formula & system & theory & remark & specific resistance added to the clean boundary's [fΩ m²] & specific resistance [fΩ m²] & mean electron reflection probability [%] & Landauer conductance per area [×10¹⁵ S/m²] \\
\hline
C at the (10$\bar{1}$2)[1$\bar{2}$10] symmetric tilt boundary in hexagonal close-packed Ru & interstitial site, solute coverage 1.46 atoms/nm² & LAK + Landauer transport & the same calculation in r2SCAN missed its lab check on pure metals' clean boundaries; may not be converged & -0.024 & 0.526 & 47.9 & 0.9107 \\